Formula  System  Theory  Remark  Result
dissociative electron attachment to gas-phase P(OH)₂ forming OH⁻ and P(OH)  -  r2SCAN-D4//ωB97X-D3(BJ)  not checked against measurements  0 K thermochemical threshold energy 2.36 eV
H/Ge(111) at a coverage of one H on every top-layer Ge atom  etch step (*Ge)3GeH + H2O(g) + NH3(g) → (*Ge)3Ge(OH) + H2(g) + NH3(g) (H2O replacing H, with NH3 as the proton's relay), 1.25 nm² cell  transition-state theory on HSE06-D3(BJ)//r2SCAN+rVV10 with a ωB97M-V cluster correction  r2SCAN+rVV10 missed its lab check on barriers  base-10 logarithm of the first-order rate constant in s⁻¹ for reaction of the adsorbed reactant at 25 °C -16.0; base-10 logarithm of the first-order rate constant in s⁻¹ for reaction of the adsorbed reactant at 250 °C -4.7; base-10 logarithm of the first-order rate constant in s⁻¹ for reaction of the adsorbed reactant at 600 °C 1.3
α-cristobalite SiO₂(101) with 4.9 single Si-OH groups per nm²  reaction O-H* + Si(nPr)(OMe)3 → O-Si(nPr)(OMe)2* + MeOH (first ligand exchange), 1.63 nm² cell  r2SCAN+rVV10  -  TS bond distance H-O, shorter of the two bonds formed in the reaction 1.21 Å; distance between H and O at the transition state, the longer of two bonds the reaction forms 1.31 Å; d(Si–O) at the TS (bond formed) 1.71 Å; TS bond length of the shorter of the two O–H bonds that are cleaved 1.12 Å; TS bond length of the longer of the two O–H bonds that are cleaved 1.19 Å; R(Si-O) in the transition-state geometry, bond broken 1.82 Å
surface formed by adsorbing 14.2 Br per nm² on clean NiSi(010) (Miller indices in the Pnma cell whose shortest axis is b)  reaction 1/2 Br2(g) → Br(surface), 1.13 nm² cell  RPBE//r2SCAN+rVV10  not checked against measurements; a rebuilt layer, which a real surface needn't reach; the starting surface has a lower form  avg. reaction energy, zero to current coverage -0.86 eV; mean reaction energy between 10.6 nm⁻² and this coverage -0.21 eV